Calculated properties

We ran r2SCAN+rVV10+SOC on S on W's site in free-standing monolayer 2H-WS2 (remark: an unsure charge correction; such values missed their lab check) and found that its double acceptor level (2-/-) above Ev is 2.38 eV, its double acceptor level (2-/-) below Ec is -0.67 eV and its (-1/-2) charge transition level relative to the vacuum level is -3.34 eV.
When gaseous Ga(vinyl)3⁺ (doublet, cation of: trivinylgallium) is calculated with ωB97X-D3(BJ), the ZPE is 3.368 eV.
When gaseous RuO3(OH)I is calculated with ωB97X-D3(BJ) (remark: a species has a lower, rearranged form), the dipole moment is 1.04 D.
We ran RPBE//rev-vdW-DF2 on NH2 on Cp-precovered Rh(111) (1.3 Cp/nm²) (1.57 nm² surface supercell) (remark: the same calculation in rev-vdW-DF2 missed its lab check on clean surfaces) and found that its E_f (vs. NH3(g), H2(g)) is 0.19 eV.
When the band of the skeletal bend at C bonded to C and two O (mixed with the skeletal bend at C bonded to C and three F; the lower in wavenumber of 2 such; one mode per cell) at the reacting site after the step OH* + CF3COOH → O2CCF3* + H2O on OH-covered monoclinic HfO2(-111) (2.3 terminal OH nm⁻², 2.3 bridging OH nm⁻²) (1.3 nm² supercell) is calculated with r2SCAN+rVV10 (remark: the product may have lower forms), the fraction of the band's vibrational character from the assigned motion is 67 %.
We ran r2SCAN+rVV10 on antipolar orthorhombic (Pbca) ZrO2 with Sc on 3.12% of the cation sites and F on 1.56% of the anion sites (stress-free, one quasi-random Zr31ScO63F cell) and found that its average Bader charge per Sc atom is 2.14 e, its average Bader charge per Zr atom is 2.69 e, its average Bader charge per O atom is -1.34 e and its average Bader charge per F atom is -0.82 e.
We ran PBE0-D3(BJ)//ωB97X-D3(BJ) on the gas-phase dissociative ionization e⁻ + GaMe3(AsH3) → GaMe3 + AsH3⁺ + 2 e⁻ (remark: not checked against measurements) and found that its thermodynamic energy threshold E_thr at 0 K is 9.96 eV.
When an In atom (bonded to 7 O; 3.91 Å from the defect) at an O vacancy holding two H (charge +2; as one H on metal and a hydroxyl; the missing O was bonded to 1 In and 3 Zn; nearest metals Zn at 1.8 Å, In at 2.0 Å, Zn at 2.4 Å, Zn at 2.4 Å and In at 3.6 Å) in amorphous multicomponent oxide with In, Ga and Zn cations in a mole ratio of 5:1:6 is calculated with r²SCAN (remark: not checked against measurements; a learned potential made the glass; includes a lasting rearrangement of the glass; without the cell's charged background, about 0.2 eV higher per unit of positive charge; with the core hole its sign may differ), the initial-state In 1s binding energy relative to the average for indium in the defect-free film is 0.15 eV and the defect-induced initial-state shift in the In 1s binding energy of the same atom is 0.13 eV.
When monoclinic As4 Zr7 in C2/m (structure optimized with r2SCAN, axes chosen so that a > c > b) is calculated with GGA-PBEsol, the mean Fermi velocity vF is 2.31 ×10⁵ m/s.
We ran r2SCAN+SOC + Boltzmann transport with a constant relaxation time on hexagonal Pd2Ge in P-62m (r2SCAN structure) (remark: the same calculation in r2SCAN missed its lab check on Hall coefficients for a constant mean free path; the mean Hall coefficient's sign depends on the scattering that is assumed) and found that its ordinary RH (B ∥ a, B → 0, 295 K) is 2.15 ×10⁻¹⁰ m³/C, its ordinary Hall coefficient R0 in the low-field limit (T = 295 K, H ∥ c, negative for electrons) is -5.20 ×10⁻¹⁰ m³/C and its direction-averaged ordinary low-field Hall coefficient RH at 295 K (negative for electrons) is -0.300 ×10⁻¹⁰ m³/C.
When the production of OH⁻ plus Ge(OH)2 by dissociative attachment of a free electron to vapor-phase Ge(OH)3 is calculated with PBE0-D3(BJ)//ωB97X-D3(BJ) (remark: not checked against measurements), the thermodynamic energy threshold E_thr at 0 K is 0.50 eV.
When a bilayer of α-In2Se3-type In2S3 (fourfold side down) sliding from AbBcA BaAcB to AbBcA CbBaC stacking (anion positions in capital letters, lowest atomic plane first) is calculated with optB86b-vdW (remark: not checked against measurements; rough, as the gap is nearly or fully closed; a layer's own planes slip at some shifts, so it may keep its form only by symmetry; sensitive to the choice of valence shells; a change to the β form may be easier than sliding), the sliding barrier (out of AbBcA BaAcB stacking) is 21.37 meV per unit cell, the sliding barrier per area (out of AbBcA BaAcB stacking) is 1.638 meV/Å² and the sliding barrier (out of AbBcA CbBaC stacking) is 21.03 meV per unit cell.
When tetragonal Ba1 P4 Pd2 in I4/mmm (cell and coordinates from the r²SCAN meta-GGA) is calculated with PBEsol + Boltzmann transport with a constant mean free path (remark: the same calculation in r2SCAN missed its lab check), the ordinary RH (B ∥ a, B → 0, 295 K) is 7.69 ×10⁻¹⁰ m³/C, the ordinary Hall coefficient R0 in the low-field limit (T = 295 K, H ∥ c, negative for electrons) is 14.3 ×10⁻¹⁰ m³/C and the direction-averaged ordinary low-field Hall coefficient RH at 295 K (negative for electrons) is 9.90 ×10⁻¹⁰ m³/C.
We ran RPBE//rev-vdW-DF2 on Mo(CH2CCH2)Cp(CO)2 adsorbed on Mo(111) (remark: the same calculation in rev-vdW-DF2 missed its lab check) and found that its ΔEf [Mo(s), CH4(g), H2O(g), H2(g) reference] is 11.60 eV.
When the reaction Mo(NtBu)2(NMe2)2 → Mo(NtBu)2(NMe2)* + NMe2* (Mo(NtBu)2(NMe2)2 = bis(tert-butylimido)bis(dimethylamido)molybdenum) at a full inhibitor layer of acetic acid (bound by AcOH → C2H3O2* + ½ H2; 7.4 per nm²) on clean W(110) (surface cell area 1.48 nm², p = 10 Pa) is calculated with transition-state theory on rev-vdW-DF2//r2SCAN+rVV10 (remark: not checked against measurements; from a constrained structure, not a true saddle; the final products' energy is unknown; the inhibitors move aside, over an unknown barrier; with estimated vibrations), the log10 of the net turnover frequency in s⁻¹ at 150 °C, neglecting competing reactions is -89.4, the log10 of the net turnover frequency in s⁻¹ at 250 °C, neglecting competing reactions is -73.6 and the log10 of the net turnover frequency in s⁻¹ at 350 °C, neglecting competing reactions is -62.8.
When HfCl4 adsorbed on a full inhibitor layer of butyl(dimethylamino)dimethylsilane (bound by SiMe2(nBu)(NMe2) + H* → SiC6H15* + C2H7N; 2.1 per nm²) on a-SiO2 (4.1 OH/nm²) (surface cell area 1.45 nm², p = 10 Pa) is calculated with transition-state theory on rev-vdW-DF2//r2SCAN+rVV10 (remark: not checked against measurements; one patch of a glass that a learned potential made; the slab has a lower form; with estimated vibrations), the log10 of the equilibrium site occupancy (fraction of sites) by the intact molecule at 250 °C, neglecting reactions is -7.2.
We ran PBEsol on rescaled r2SCAN geometries on the Mg-S complex formed by replacing two Cu atoms with one Mg and one S in cubic Cu in Fm-3m (108-site cell, d_pair = 4.40 Å, site-to-site distance 4.37 Å, 2 host neighbors in common) (remark: the same calculation in r2SCAN missed its lab check on indium's pairs in Cu and Ag) and found that its binding energy Eb (positive values indicate an attractive interaction) is 0.008 eV.
When a Ga atom (bonded to 4 O; 3.93 Å from the defect) at an O vacancy holding one H (charge -1; as H on metal; the missing O was bonded to 3 In and 1 Zn; nearest metals In at 2.2 Å, In at 2.2 Å, Zn at 2.3 Å, In at 2.3 Å and Ga at 3.2 Å) in amorphous multicomponent oxide with In, Ga and Zn cations in a mole ratio of 4:2:3 is calculated with LAK on r2SCAN geometries (remark: such values missed their lab check; a learned potential made the glass; it may ionize in a larger cell; metals trap two of the electrons, and in HSE06 such forms are almost never as stable as charge +1), the ⁷¹Ga NMR quadrupolar coupling parameter C_Q is 16.4 MHz.
We ran ωB97X-D3(BJ) on the gas-phase silylation CoCp2 + SiH4 → Co(SiH3)Cp + CpH and found that its change in entropy from reactants to products at 298 K and 1 bar is 67.4 J/(mol K) and its ΔZPVE from reactants to products is 6.1 kJ mol⁻¹.
When a zirconium-for-aluminum substitution in alpha-Al2O3 (charge -1, spin 1, about C3 symmetry, nucleus: Al with 6 O at 1.81 to 1.99 Å, 3.63 Å from the atom with the most spin, mean of 3 alike) is calculated with HSE06, the ²⁷Al quadrupolar coupling constant is -4.43 MHz, the η is 0.58, the net unpaired spin inside the atomic Voronoi polyhedron is 0.004 electrons, the PAW-sphere s spin population of the atom is 0.002 electrons, the p-orbital spin population in the atom's PAW sphere is 0.002 electrons and the integrated d spin density inside the atomic PAW sphere is 0.001 electrons.
We ran scalar-relativistic PBE0 on a single gas-phase pair of neutral H and Mo atoms (lowest state found, referenced to the free atoms) (remark: not checked against measurements) and found that its potential energy of interaction with the atoms 0.6 Å apart is 63.21 eV, its potential energy of interaction with the atoms 0.7 Å apart is 36.72 eV, its potential energy of interaction with the atoms 0.8 Å apart is 21.62 eV, its potential energy of interaction with the atoms 0.9 Å apart is 12.58 eV, its potential energy of interaction with the atoms 1 Å apart is 6.937 eV and its potential energy of interaction with the atoms 1.1 Å apart is 3.317 eV.
When orthorhombic Ge1 Ru1 Ti1 in Ima2 (r2SCAN-optimized geometry with lattice parameters c < a < b) is calculated with r2SCAN+SOC, the Sharvin conductance per unit area through the (001) plane is 0.133 ×10¹⁵ S/m², the Sharvin conductance per unit area through the (100) plane is 0.244 ×10¹⁵ S/m², the Sharvin conductance per unit area through the (010) plane is 0.101 ×10¹⁵ S/m², the Sharvin conductance per unit area through the (110) plane is 0.225 ×10¹⁵ S/m², the Sharvin conductance per unit area through the (101) plane is 0.198 ×10¹⁵ S/m² and the Sharvin conductance per unit area through the (011) plane is 0.134 ×10¹⁵ S/m².
We ran PBE0-D3(BJ)//ωB97X-D3(BJ) on gaseous Cu(CO)3 (name: tricarbonylcopper) (remark: not checked against measurements) and found that its vertical ionization potential is 6.43 eV, its ionization energy (adiabatic) is 6.31 eV, its vertical EA is 0.84 eV, its EA (adiabatic) is 0.98 eV and its VDE of the anion is 1.05 eV.
When Cl atom loss from gaseous NHCl2 to form NHCl is calculated with B2GP-PLYP-D3(BJ)//ωB97X-D3(BJ) (remark: not checked against measurements), the bond dissociation energy at 0 K is 1.90 eV.